Calculated properties

crystal	symmetry	theory	remark	energy to release solid SiO2 [eV per formula unit of SiO₂]
monoclinic O4 Ra2 Si1	C2/c, #15	r2SCAN	the crystal is unstable	1.37